DFT results

Within r²SCAN+rVV10, a neutral Bi atom on Si's site in H-covered Si(001)-2×1, strained by +3.0% in its plane (2.51 nm² cell) is found to have an average Bi–host bond length for Bi in the sixth atomic layer of 2.65 Å, a d̄(Bi–host), ninth layer of 2.65 Å and a d̄(Bi–host), top layer, without the site's H of 2.73 Å.